PET-OMAD-S (machine-learned potential) predicts that Nb2Zr3N5 (R-3m) has a G_H of 126.8 GPa, a VRH Young's modulus of 327.1 GPa, a second-order elastic constant C11 of 408.7 GPa, a second-order elastic constant C12 of 143.4 GPa, a second-order elastic constant C13 of 214.5 GPa and a second-order elastic constant C33 of 367.8 GPa.
PET-OMat-S (machine-learned potential) predicts that PbHgSeTe (No. 156) has a G_H of 3.02 GPa, a VRH Young's modulus of 8.76 GPa, a second-order elastic constant C11 of 38.84 GPa, a second-order elastic constant C12 of 25.39 GPa, a second-order elastic constant C13 of 26.21 GPa and a second-order elastic constant C33 of 36.57 GPa.
GGA-PBE gives PtTe2 (No. 205) a G_H of 30.08 GPa, a VRH Young's modulus of 81.34 GPa, a second-order elastic constant C11 of 131.9 GPa, a second-order elastic constant C12 of 71.76 GPa, a second-order elastic constant C44 of 30.08 GPa and a Hill-averaged Poisson ratio of 0.352.
PET-OMat-S (machine-learned potential) gives Ti3CoNi4Si4 (No. 6) a G_H of 71.91 GPa, a VRH Young's modulus of 189.4 GPa, a Hill-averaged Poisson ratio of 0.317, a polycrystalline longitudinal sound velocity of 6.683 km/s, a polycrystalline shear wave velocity of 3.461 km/s and a Debye temperature derived from elastic moduli of 494.7 K.
MACE-MPA-0 (machine-learned potential) gives Hf2SiGeO8 (No. 47) a G_H of 105.0 GPa, a VRH Young's modulus of 269.2 GPa, a Hill-averaged Poisson ratio of 0.282, a polycrystalline longitudinal sound velocity of 6.821 km/s, a polycrystalline shear wave velocity of 3.758 km/s and a Debye temperature derived from elastic moduli of 562.3 K.
PET-OMat-S (machine-learned potential) gives YRu4Al8 (I4/mmm) a G_H of 68.07 GPa, a VRH Young's modulus of 174.8 GPa, a second-order elastic constant C11 of 251.9 GPa, a second-order elastic constant C12 of 75.82 GPa, a second-order elastic constant C13 of 80.70 GPa and a second-order elastic constant C33 of 234.4 GPa.
PET-OMat-S (machine-learned potential) gives In2Ga3AlN6 (No. 156) a G_H of 111.5 GPa, a VRH Young's modulus of 279.7 GPa, a second-order elastic constant C11 of 371.7 GPa, a second-order elastic constant C12 of 123.6 GPa, a second-order elastic constant C13 of 72.87 GPa and a second-order elastic constant C33 of 427.9 GPa.
MACE-MPA-0 (machine-learned potential) gives Nb4TiN5 (No. 139) a G_H of 107.5 GPa, a VRH Young's modulus of 286.2 GPa, a second-order elastic constant C11 of 424.9 GPa, a second-order elastic constant C12 of 293.0 GPa, a second-order elastic constant C13 of 169.0 GPa and a second-order elastic constant C33 of 449.6 GPa.